DFT results

Task: estimate the DFT (PBEsol) result for Mg2Cd4SeTe5 (space group Pmm2, no. 25).
Answer: lattice constant a 4.540 Å, lattice parameter b 4.541 Å, c 19.14 Å, mass density 5.115 g/cm^3 and nearest-neighbor distance averaged over all atoms 2.760 Å